Computed values

a-TiO2 (4.1 OH/nm²), MoO2Cl2 adsorbed, 1.46 nm² periodic slab model by transition-state theory on rev-vdW-DF2//r2SCAN+rVV10 (remark: not checked against measurements; one patch of a glass that a learned potential made) → Arrhenius E_des for intact molecular desorption at 250 °C 0.95 eV, base-10 logarithm of the rate constant for desorption of the intact molecule in s⁻¹ at 150 °C 7.1, base-10 logarithm of the rate constant for desorption of the intact molecule in s⁻¹ at 250 °C 9.3, base-10 logarithm of the rate constant for desorption of the intact molecule in s⁻¹ at 350 °C 10.8, base-10 logarithm of the rate constant for desorption of the intact molecule in s⁻¹ at 450 °C 11.8
krypton–tin neutral-atom pair in isolation, putative electronic ground state by scalar-relativistic r2SCAN → relative energy E_rel of the second-lowest vs. the lowest electronic configuration found at 3 Å 0.68 eV, relative energy E_rel of the second-lowest vs. the lowest electronic configuration found at 3.25 Å 0.40 eV
TiN(111), with a full layer of O in the places of the next N, surface N atom (bonded to 6 Ti; 2.2 Å below the surface's top heavy atom; one of 12 alike) by r2SCAN+rVV10 (remark: an idealized termination) → min. N-Ti bond distance 2.12 angstrom, longest N–Ti bond length 2.13 angstrom
Cl substituting for Al at the coincidence interface of Al3Sc(111) with Si-terminated 3C-SiC(111), substitutional solute on the Al sublattice at 2.9 Å from the interfacial plane, 1.16 nm² per solute, 4:13 supercell matching, rotation 13.9°, in-plane strain in SiC of 4.1% and 4.1% by r²SCAN (remark: not checked against measurements; an idealized interface, with no sites tried inside the SiC) → ΔE_seg from a substitutional site in bulk Al3Sc (negative = attractive) -0.45 eV
clean (0001) facet of Ru, reaction WCl5 → WCl3* + Cl* + Cl* (in which further bonds part too), 1.01 nm² periodic slab, gas held at 10 Pa by transition-state theory on rev-vdW-DF2//r2SCAN+rVV10 (remark: this method missed its lab check on sticking probabilities; other bonds change too) → log10 of the net turnover frequency in s⁻¹ at 150 °C, neglecting competing reactions 4.1, log10 of the net turnover frequency in s⁻¹ at 250 °C, neglecting competing reactions 4.1, log10 of the net turnover frequency in s⁻¹ at 350 °C, neglecting competing reactions 4.0, log10 of the net turnover frequency in s⁻¹ at 450 °C, neglecting competing reactions 4.0
the gas-phase ion-pair formation e⁻ + SiCl(NHMe) → SiCl⁻ + NHMe⁺ (rearranged) + e⁻ by CCSD(T)//ωB97X-D3(BJ) (remark: not checked against measurements) → thermochemical reaction threshold ΔE(0 K) 9.04 eV
gaseous CoCl3, name: cobalt trichloride by PBE0-D3(BJ)//ωB97X-D3(BJ) (remark: not checked against measurements) → VIE 11.08 eV, adiabatic IP (cation undergoes rearrangement) 10.81 eV, vertical electron affinity 3.96 eV, electron affinity (adiabatic) 4.29 eV
clean (111) facet of Pt, reaction Hf(MeCp)2Me2 → C14H19Hf* + H* (by C-H scission; Hf(MeCp)2Me2 = dimethylbis(methylcyclopentadienyl)hafnium), 1.07 nm² periodic slab, gas held at 10 Pa by transition-state theory on rev-vdW-DF2//r2SCAN+rVV10 (remark: this method missed its lab check on sticking probabilities; a lower path may exist; a lower, reacted state exists; assumes that the H is carried off; its electronic state is in doubt; with estimated vibrations) → log10 of the net turnover frequency in s⁻¹ at 150 °C, neglecting competing reactions 4.1, log10 of the net turnover frequency in s⁻¹ at 250 °C, neglecting competing reactions 4.1, log10 of the net turnover frequency in s⁻¹ at 350 °C, neglecting competing reactions 4.0, log10 of the net turnover frequency in s⁻¹ at 450 °C, neglecting competing reactions 4.0